Calculations on TiNbAu (P4/nmm) with SevenNet-0 (machine-learned potential) (remark: without LO-TO splitting) yield a top optical phonon of 212 cm-1.
Calculations on NiCuAl (Cmcm) (under biaxial strain of -1.2% in the (010) plane) with r²SCAN (remark: without LO-TO splitting) yield a top optical phonon of 365 cm-1.
Calculations on MgPtNiAl (F-43m) with PBEsol (remark: without LO-TO splitting) yield a top optical phonon of 338 cm-1.
Calculations on Hf₂Nb₅ (R3̄m) with HSE06 (remark: without LO-TO splitting) yield a top optical phonon of 199 cm-1.
Calculations on Ga2Al2P3As (P3m1) with GFN1-xTB (tight binding) (remark: without LO-TO splitting) yield a top optical phonon of 389 cm-1.
With PBEsol, we obtain for La2Y2PSbBi2 (P2/m) (+2.4% biaxial strain in the (100) plane) (remark: without LO-TO splitting) a top optical phonon of 212 cm-1.
Calculations on PbTe3 (P4/mmm) with PBEsol (remark: without LO-TO splitting) yield a top optical phonon of 133 cm-1.
Calculations on LaLuScAu₃ (I4/mmm) with MACE-MPA-0 (machine-learned potential) (remark: without LO-TO splitting) yield a top optical phonon of 168 cm-1.
Calculations on WPd₃ (I4/mmm) (under 2.5 GPa) with r²SCAN (remark: without LO-TO splitting) yield a top optical phonon of 231 cm-1.
With MACE-MPA-0+D3(BJ) (machine-learned potential), we obtain for SrCaZnS₃ (C2/c) (remark: without LO-TO splitting) a top optical phonon of 303 cm-1.
With r²SCAN, we obtain for Y₃Ru₂In (P4/mmm) (under biaxial strain of -1% in the (110) plane) (remark: without LO-TO splitting) a top optical phonon of 219 cm-1.
Calculations on Se₄O₉ (R3̄) with rVV10 (remark: without LO-TO splitting) yield a top optical phonon of 733 cm-1.
With HISS, we obtain for PdSbAs (Pmn2₁) (remark: without LO-TO splitting) a top optical phonon of 243 cm-1.
With r²SCAN, we obtain for NaCl-type ScSe (under biaxial strain of +0.75% in the (110) plane) (remark: without LO-TO splitting) a top optical phonon of 237 cm-1.
With PBEsol, we obtain for In₆AlAs₆Sb (R3m) (remark: without LO-TO splitting) a top optical phonon of 344 cm-1.
Calculations on AgHg₂GaS₄ (I4̄2m) (under biaxial strain of +2% in the (001) plane) with PET-OMat-S (machine-learned potential) (remark: without LO-TO splitting) yield a top optical phonon of 307 cm-1.
Calculations on LaSc₂O₄I (P4/mmm) with HSE06 (remark: without LO-TO splitting) yield a top optical phonon of 565 cm-1.
With PBEsol, we obtain for Sr4GeS5 (I4) (at 2 GPa) (remark: without LO-TO splitting) a top optical phonon of 249 cm-1.
Calculations on hcp Co (P63/mmc) (+2% uniaxial strain along [1-100], other dimensions held) with PBEsol (remark: without LO-TO splitting) yield a top optical phonon of 256 cm-1.
With PBEsol, we obtain for Ti₂RuPtGa₂ (P6̄m2) (remark: without LO-TO splitting) a top optical phonon of 312 cm-1.
With PBEsol, we obtain for ordered Sc₂In₀.₅Ga₀.₅N (P6̄m2) (remark: without LO-TO splitting) a top optical phonon of 469 cm-1.
Calculations on ordered Sn₀.₂₅Ge₀.₆₂₅Si₀.₁₂₅ (P3m1) (+3% [0001] uniaxial strain) with GFN1-xTB (tight binding) (remark: without LO-TO splitting) yield a top optical phonon of 349 cm-1.
With r²SCAN, we obtain for B₃As₂Sb (P3m1) (remark: without LO-TO splitting) a top optical phonon of 697 cm-1.
With PBEsol, we obtain for CaLaNi₂Si₄ (Amm2) (under biaxial strain of +1% in the (100) plane) (remark: without LO-TO splitting) a top optical phonon of 393 cm-1.